| crystal | space group | case | functional | remark | result |
|---|---|---|---|---|---|
| trigonal HfWS2Se2 | P3m1 | - | rVV10 | - | a-axis lattice constant 3.455 angstrom; lattice parameter c 12.70 angstrom |
| β-silicon nitride | - | O incorporated on the N sublattice (ON) (site 1 of 2), on 1 of 16 sublattice sites | PBE | doubtful: it includes the strain energy of another functional's geometry | substitution energy E_sub 1.2 eV |
| RuCoNiAl | F-43m | (110) surface, 8.1 Å film | PBEsol | - | nearest-neighbor distance averaged over all atoms 2.448 angstrom; z_max − z_min of the slab's atomic positions 6.739 angstrom; shortest nearest-neighbor distance 2.409 angstrom |
| monoclinic PtNi3GeSi3 | Pm | Pd incorporated on the Ni sublattice (PdNi) (next to 2 Ge, 4 Ni and 4 Si), Pd doping level: 16.7% | r2SCAN | - | DOS near EF (about ±0.4 eV) 0.275 states/eV per atom |